compound; space group; functional; energy of adsorption Ead of hydrogen at the BEEF-vdW level [eV]; energy of adsorption Ead of oxygen at the BEEF-vdW level [eV]; BEEF-vdW adsorption energy of H relative to that of O [eV]
NiCoAs2 (10-10); No. 164; BEEF-vdW, on RPBE's structures; 0.06; 0.80; -0.75